* Hf3ZrO8 (Pmm2), neutral Hf vacancy (site 1 of 2), 24-atom cell, from the pure elements: GGA-PBE E_form 15.86 eV